Simulation summary

ωB97M-V//ωB97X-D3(BJ) run on dissociation of SiHFI into SiHF and I in the gas phase (remark: not checked against measurements) finished: bond dissociation energy at 0 K = 1.69 eV
ωB97M-V//ωB97X-D3(BJ) run on dissociation of AsH₂(SH) into AsH(SH) and H in the gas phase (remark: not checked against measurements) finished: bond dissociation energy at 0 K = 2.86 eV
ωB97M-V//ωB97X-D3(BJ) run on the gas-phase dissociation AlH(OSiMe3) → AlH + OSiMe3 (remark: not checked against measurements) finished: bond dissociation energy at 0 K = 4.10 eV
CCSD(T)//ωB97X-D3(BJ) run on the gas-phase dissociation VOBr2 → VOBr + Br (remark: not checked against measurements; some of this molecule's thresholds have a large triples correction) finished: bond dissociation energy at 0 K = 3.57 eV
ωB97M-V//ωB97X-D3(BJ) run on gas-phase dissociation Ru(CO)4(NCMe) → Ru(CO)3(NCMe) + CO, NCMe: acetonitrile (remark: not checked against measurements) finished: bond dissociation energy at 0 K = 1.09 eV
ωB97M-V//ωB97X-D3(BJ) run on the gas-phase dissociation RuI(CO) → Ru(CO) + I (remark: not checked against measurements; includes a large, rough spin-orbit shift; a ground state's spin is unsure) finished: bond dissociation energy at 0 K = 2.38 eV
PBE0-D3(BJ)//ωB97X-D3(BJ) run on gas-phase dissociation MoMeF5 → MoMeF4 + F (remark: not checked against measurements) finished: bond dissociation energy at 0 K = 3.13 eV
PBE0-D3(BJ)//ωB97X-D3(BJ) run on the gas-phase dissociation Ni(CO)3(NMe3) → Ni(CO)3 + NMe3 (remark: not checked against measurements) finished: bond dissociation energy at 0 K = 0.72 eV